Computed values

At the r2SCAN+rVV10 level, BiGeTe3 [P-31m, #162] shows a formation energy of a surface Te vacancy of 1.21 eV.